orthorhombic CsLi<sub>2</sub>As in Pmmn, No. 59 | r2SCAN+rVV10 shifted to the HSE06 gap | n<sub>a</sub>(589 nm): 2.62 | refractive index n<sub>b</sub> at 589 nm: 2.97 | c-axis refractive index at 589 nm: 2.98
orthorhombic Rb<sub>3</sub>Y<sub>2</sub>(BO<sub>3</sub>)<sub>3</sub> in Pna2<sub>1</sub>, No. 33 | r2SCAN shifted to the HSE06 gap | direct optical absorption onset E<sub>onset</sub> at 1 μm⁻¹: 6.63 eV | calculated absorption onset relative to the band gap: 0.67 eV | direct optical absorption onset E<sub>onset</sub> at 10 μm⁻¹: 7.26 eV | absorption coefficient at 589 nm from direct transitions: 0.00 per μm | maximum theoretical PV efficiency for a 0.5-micrometer-thick absorber (direct absorption only): 0.0 %
rhombohedral ZrSnO<sub>3</sub> in R-3, No. 148, 119Sn Mössbauer parameters | r2SCAN+rVV10 | δ(Sn) relative to CaSnO<sub>3</sub> or SnO<sub>2</sub>: 3.01 mm/s | Sn quadrupole splitting: 1.52 mm/s | main component V<sub>zz</sub> of the EFG tensor at Sn: -18.3 ×10²¹ V/m² | electric field gradient asymmetry η at the tin nucleus: 0.00
triclinic C<sub>6</sub>H<sub>10</sub>CuN<sub>8</sub>O<sub>6</sub> in P-1, No. 2 | r2SCAN+rVV10 | 3d orbital population per Cu atom (occupied states): 9.3 | occupied Cu 3d band center relative to the valence band maximum: -2.35 eV | 2p orbital population per C atom (occupied states): 1.5 | occupied C 2p band center relative to the valence band maximum: -7.26 eV | 2p orbital population per O atom (occupied states): 4.6 | occupied O 2p band center relative to the valence band maximum: -3.95 eV
cubic In<sub>3</sub>Sb<sub>5</sub>O<sub>12</sub> in I-43m, No. 217 | HSE06 hybrid DFT | calculated bandgap energy: 3.55 eV
CsNpTe2Cl in P21/m | r2SCAN+rVV10 shifted to the HSE06 gap | refractive index at 589 nm nearly normal to the bc plane: 2.19 | n(589 nm) at 29° from c: 2.70 | index of refraction at 28° to the b-axis for a wavelength of 589 nm: 2.88
MgV2Ga4 in I4/mmm | r2SCAN meta-GGA | bulk modulus B: 100 GPa
tetragonal Rb<sub>2</sub>NaHgF<sub>6</sub> in I4/mmm, No. 139 | HSE06 hybrid DFT | calculated minimum direct band gap: 1.40 eV | calculated band gap including spin-orbit coupling: 1.35 eV
tetragonal HfVSi in I4/mmm, No. 139 | r2SCAN meta-GGA | bulk modulus B: 150 GPa
tetragonal Y<sub>4</sub>Sb<sub>2</sub>Te in I-42d, No. 122 | r2SCAN+rVV10 | heat of formation: -1.23 eV per atom
tetragonal Sr<sub>2</sub>Cu<sub>3</sub>AlGe<sub>4</sub> in P-4m2, No. 115 | r2SCAN meta-GGA | elastic shear modulus: 43.2 GPa | elastic modulus (E): 109 GPa | Poisson's ratio: 0.27 | mass density: 6.02 g/cm3 | inverse volume compressibility: 77.9 GPa | universal anisotropic index: 0.28
Zr10Al6O in P-31m | r2SCAN meta-GGA | d(log moment)/d(log volume): 8.47 | inverse volume compressibility: 103 GPa
monoclinic Ta<sub>2</sub>Se<sub>2</sub>S in P2<sub>1</sub>/m, No. 11 | r2SCAN meta-GGA | stiffness matrix element C<sub>46</sub>: 14.4 GPa
monoclinic Cu<sub>2</sub>Au<sub>2</sub>In in C2/m, No. 12 | r2SCAN meta-GGA | bare intraband plasma frequency ħω_p: 8.34 eV | smallest principal value of unscreened ħω_p: 7.98 eV | plasmonic figure of merit −ε′/ε″ at 633 nm: 1.2 | percentage of solar radiation absorbed by an opaque slab: 22 % | light transmittance τ<sub>v</sub> of a 10 nm layer: 36 % | hyperbolic window width: 0.00 eV
ZrTi3As2 in I4mm | r2SCAN meta-GGA | bare intraband plasma frequency ħω_p: 3.51 eV | smallest principal value of unscreened ħω_p: 2.09 eV | lowest bulk plasmon energy: 18.98 eV | plasmonic figure of merit −ε′/ε″ at 633 nm: 0.11 | percentage of solar radiation absorbed by an opaque slab: 44 % | light transmittance τ<sub>v</sub> of a 10 nm layer: 28 %
orthorhombic Nb<sub>3</sub>VB<sub>7</sub> in Cmcm, No. 63 | r2SCAN meta-GGA | N(E<sub>F</sub>): 0.24 per eV per atom
LaCu4As3 in P4/mmm | r2SCAN meta-GGA | stiffness matrix element C<sub>11</sub>: 168 GPa | stiffness matrix element C<sub>12</sub>: 47.9 GPa | stiffness matrix element C<sub>13</sub>: 83.6 GPa | stiffness matrix element C<sub>33</sub>: 110 GPa | stiffness matrix element C<sub>44</sub>: 31.5 GPa | stiffness matrix element C<sub>66</sub>: 32.3 GPa
monoclinic BiMgO<sub>2</sub>F in P2<sub>1</sub>/m, No. 11 | r2SCAN meta-GGA | elastic shear modulus: 29.0 GPa | elastic modulus (E): 72.0 GPa | Poisson's ratio: 0.24 | mass density: 6.42 g/cm3 | inverse volume compressibility: 26.6 GPa | universal anisotropic index: 5.9
orthorhombic In<sub>2</sub>Ga<sub>4</sub>Sn in Cmmm, No. 65 | r2SCAN meta-GGA | optical absorption per unit volume of a small spherical particle in water between 400 and 700 nm: 2.8 μm²/μm³ | optical absorption per unit volume of a small spherical particle in water between 700 and 1350 nm: 0.85 μm²/μm³
Cs3CdBr5 in I4/mcm | r2SCAN+rVV10 | bulk modulus B: 14 GPa
orthorhombic CsAuSe in Cmcm, No. 63 | r2SCAN+rVV10 shifted to the HSE06 gap | n<sub>a</sub>(589 nm): 2.05 | refractive index n<sub>b</sub> at 589 nm: 2.39 | c-axis refractive index at 589 nm: 2.51
tetragonal NbMoRh<sub>6</sub> in P4/mmm, No. 123 | r2SCAN meta-GGA | mean Nb Bader volume: 12.0 Å^3 | mean Mo Bader volume: 12.6 Å^3 | mean Rh Bader volume: 14.9 Å^3
rhombohedral RbRa<sub>2</sub>AtO<sub>6</sub> in R-3, No. 148 | HSE06 hybrid DFT | calculated bandgap energy: 2.95 eV
NiRhIn2 in P4/mmm, no. 123 | r2SCAN meta-GGA | hyperbolic window width: 0.00 eV | interband ε<sub>2</sub> averaged over 800–2500 nm: 16
monoclinic CsTaSBr<sub>4</sub> in C2, No. 5 | r2SCAN+rVV10 | m*<sub>DOS</sub> (electrons): 1.9 m₀ | effective conduction band density of states (300 K): 6.5e+19 cm^-3 | energy of the next conduction band above the lowest one: 0.68 eV | valence-band hole effective mass: 2.7 m₀ | density of states effective mass of holes: 7.0 m₀ | N<sub>V</sub> (300 K): 4.6e+20 cm^-3
orthorhombic RbLuF<sub>4</sub> in Cmcm, No. 63 | r2SCAN + SOC | valence-band spin splitting: 0.00 meV | spin-splitting parameter α of the valence band: 0.00 eV Å | conduction band spin-splitting energy: 0.00 meV | coefficient α of the linear-in-k spin splitting in the conduction band: 0.00 eV Å
tetragonal CuZnSi<sub>4</sub>O<sub>10</sub> in P4/ncc, No. 130 | r2SCAN meta-GGA | effective mass of holes in the a–b plane: 14 m₀
monoclinic BaI<sub>2</sub>·2H<sub>2</sub>O in C2/c, No. 15 | GW (G₀W₀@r2SCAN) | calculated bandgap energy: 6.03 eV
tetragonal CaSc<sub>3</sub>Ga<sub>4</sub> in P4/mmm, No. 123 | r2SCAN meta-GGA (remark: metallic, and in good metals electrons carry most of the heat) | B/G: 1.92 | longitudinal acoustic velocity: 5.03 km s⁻¹ | shear wave velocity: 2.79 km s⁻¹ | average elastic wave velocity v<sub>m</sub>: 3.11 km s⁻¹ | Debye temperature θ<sub>D</sub>: 342 K | κ<sub>ph</sub>,min: 0.81 W/mK
monoclinic Cr(PO<sub>4</sub>)F in C2/c, No. 15 | r2SCAN+U | magnetic ordering (Curie) temperature: 35 K | molecular-field ordering temperature: 50 K | asymptotic Curie temperature: 50 K | bandwidth of spin-wave excitations: 25 meV | spin stiffness D: 48 meV Å² | exchange stiffness A: 0.47 pJ/m
monoclinic InPO<sub>4</sub>·2H<sub>2</sub>O | r2SCAN meta-GGA | stiffness matrix element C<sub>46</sub>: 0.7 GPa
orthorhombic KO<sub>4</sub>H<sub>4</sub>F in Pbca, No. 61 | r2SCAN + SOC | valence-band spin splitting: 0.00 meV | spin-splitting parameter α of the valence band: 0.00 eV Å | conduction band spin-splitting energy: 0.00 meV | coefficient α of the linear-in-k spin splitting in the conduction band: 0.00 eV Å